DFT results

amorphous-phase InGaZnO4, In atom (bonded to 4 O and 1 H; to 5 O without the defect; 2.26 Å from the defect) at an O vacancy holding one H (charge -1; as H on metal; the missing O was bonded to 2 In, 1 Ga and 1 Zn; nearest metals Zn at 1.6 Å, Ga at 2.2 Å, In at 2.4 Å, Ga at 3.1 Å and In at 3.3 Å) by HSE06 on r²SCAN geometries (remark: such values missed their lab check, which had only other elements; a learned potential made the glass; metals trap two of the electrons, and in HSE06 such forms are almost never as stable as charge +1) => ¹¹⁵In NQCC (C_Q) 218 MHz
amorphous oxide with a metal composition of In:Ga:Zn = 1:2:1, In atom (with a share of the trapped electrons; neighbours O at 2.10, 2.16 and 2.35 Å; nearest metal Zn at 2.76 Å; 2.58 Å from the defect) at interstitial H (charge -1; as a hydroxyl; nearest metals Ga at 2.4 Å, Zn at 2.5 Å, Zn at 2.5 Å, In at 2.6 Å and Ga at 2.8 Å) by LAK on r²SCAN geometries (remark: such values missed their lab check, which had only other elements; a learned potential made the glass; metals trap two of the electrons, and in HSE06 such forms are almost never as stable as charge +1) => ¹¹⁵In NQCC (C_Q) 411 MHz, electric field gradient asymmetry parameter 0.84
amorphous In-Ga-O with In:Ga = 3:1, In atom (bonded to 6 O at 2.13 to 2.38 Å), quenched structure 1, no defects by r²SCAN with semicore states (remark: such values missed their lab check, which had only other elements; a learned potential made the glass) => ¹¹⁵In NQCC (C_Q) -245 MHz
amorphous oxide with a metal composition of In:Ga:Zn = 2:1:1, In atom (bonded to 5 O at 2.06 to 2.28 Å), quenched structure 2, no defects by HSE06 on r²SCAN geometries (remark: such values missed their lab check, which had only other elements; a learned potential made the glass) => ¹¹⁵In NQCC (C_Q) 191 MHz